Computed values

Q: What does DFT-LDA give for Au4BP [P4/mmm]?
A: The density of states within about 0.2 eV of the Fermi level is 0.447 states/eV per atom.

Q: What does DFT (PBEsol) give for Cu2TiS3 [C2/m]?
A: The volume is 16.4 Å³/atom.

Task: estimate the DFT (PBEsol) result for CaLaCdCu [F-43m].
Answer: bulk modulus 49 GPa

Q: What does r2SCAN meta-GGA give for Sc3NiCu2 [Cmmm] (2 GPa) (remark: without LO-TO splitting)?
A: The highest zone-center phonon is 249 cm-1.